First-principles data

Formula; Space group; Case; Functional; Intrinsic Seebeck coefficient S at 300 K (consensus of both scattering models) [μV/K]
ordered LaAs0.25P0.75; Pm-3m; temperature: 300; r2SCAN meta-GGA; -91
RbLiCd2Bi2; P-3m1; temperature: 300; GGA-PBEsol; -55
Bi2SeCl; R-3m; temperature: 300; r2SCAN meta-GGA; -18
CaAuSb; F-43m; temperature: 300; r2SCAN meta-GGA; 0
KLiCd2Bi2; P-3m1; temperature: 300; r2SCAN meta-GGA; -48
TbNbRu2; Fm-3m; temperature: 300; r2SCAN meta-GGA; 0
CaAuAs; P63/mmc; temperature: 300; r2SCAN meta-GGA; 10